Within SevenNet-l3i5 (machine-learned potential), tetragonal SnZnO2 in #99 (remark: doubtful: it includes the strain energy of another functional's geometry) is found to have a formation enthalpy of -1.15 eV atom⁻¹.